Calculated properties

compound	space group	method	result
BaYAg$_2$	P4/mmm	GGA-PBEsol	density of electronic states g(E) within roughly 0.4 eV on either side of the Fermi level 0.795 states/eV per atom
MgCd2SeTe2	Cm	GGA-PBEsol	bulk modulus B 43 GPa
Mg$_4$S$_2$SeTe	Amm2	GGA-PBEsol	formation energy -1.18 eV/atom
HgMg$_3$Te$_2$Se$_2$	Amm2	TM	electron effective mass m* 0.13 m_e